Computed values

Within DFT (r2SCAN), a Zn dopant on a Cu site (ZnCu) in orthorhombic CoAg₂Cu in Pmm2 (1-in-8 replacement) (remark: doubtful: the cells may be in different spin or electronic states, so their differences needn't come from the stated change) is found to have a mean density of states in a window of roughly ±0.4 eV centred on E_F of 0.410 states/eV per atom, a near-E_F spin polarization of -31.64 %, a net spin magnetisation per cell of 15.36 μB and a highest spin magnetic moment among all atomic sites of 2.001 μB.
Within mBEEF, a Bi dopant on a Sn site (BiSn) in tetragonal HfPd₉Sn₂ in P4/mmm (1-in-4 replacement) (remark: doubtful: it includes the strain energy of another functional's geometry) is found to have an energy of substitution of 1.3 eV.
Within PBEsol+DMFT, O3-NaTiS₂ is found to have a calculated band gap of 0.0 eV.
monoclinic Cu₂AgTaSSe₃ in Cm was studied in BEEF-vdW, where its electron effective mass m* equals 1.16 m₀.